Computed values

aluminum nitride (AlN) [Fm-3m, no. 225], (001) surface, film thickness 12.2 Å | DFT (PBE) | electron affinity: 1.46 eV [experiment: AlN (wurtzite, P63mc): electron affinity 1.9 eV (298 K)]
lead zinc oxide (PbZnO2) [P4mm, no. 99], 2D sheet, thickness of 2 layers | HSE06 hybrid DFT (remark: doubtful) | electron affinity: 2.67 eV
baddeleyite TiO2, (010) surface, film thickness 7.3 Å | RPBE | electron affinity: 3.41 eV [experiment: TiO2 (phase not stated): electron affinity 3.9 eV]
ordered Ga0.8Al0.2Sb [Imm2, no. 44], (100) surface, film thickness 6.5 Å | r2SCAN meta-GGA | electron affinity: 4.61 eV